Q: What does r²SCAN give for PdRb2C2 (P-3m1)?
A: The mean on-site force constant Φii of Rb is 28 N/m, the mean on-site force constant Φii of Pd is 165 N/m and the mean on-site force constant Φii of C is 490 N/m.

Task: estimate the r²SCAN+rVV10 result for AuBaAs (P63/mmc).
Answer: mean on-site force constant Φii of Ba 65 N/m, mean on-site force constant Φii of Au 67 N/m and mean on-site force constant Φii of As 95 N/m

Task: estimate the r²SCAN result for Ga2Ca2O5 (Ima2).
Answer: mean on-site force constant Φii of Ca 137 N/m, mean on-site force constant Φii of Ga 324 N/m and mean on-site force constant Φii of O 198 N/m

Q: What does r²SCAN+rVV10 give for InSbS (C2/m)?
A: The mean on-site force constant Φii of In is 130 N/m, the mean on-site force constant Φii of Sb is 114 N/m and the mean on-site force constant Φii of S is 107 N/m.

Task: estimate the r²SCAN result for InCu4Sc (F-43m).
Answer: mean on-site force constant Φii of Sc 99 N/m, mean on-site force constant Φii of Cu 113 N/m and mean on-site force constant Φii of In 104 N/m

Q: What does r²SCAN give for PbNa4Ge2S6 (C2)?
A: The mean on-site force constant Φii of Na is 30 N/m, the mean on-site force constant Φii of Pb is 56 N/m, the mean on-site force constant Φii of Ge is 259 N/m and the mean on-site force constant Φii of S is 103 N/m.

Q: What does r²SCAN give for Ti3Ge (I-4)?
A: The mean on-site force constant Φii of Ti is 129 N/m and the mean on-site force constant Φii of Ge is 175 N/m.

Q: What does r²SCAN+rVV10 give for AlAgP2S6 (C2)?
A: The mean on-site force constant Φii of Ag is 28 N/m, the mean on-site force constant Φii of Al is 116 N/m, the mean on-site force constant Φii of P is 371 N/m and the mean on-site force constant Φii of S is 154 N/m.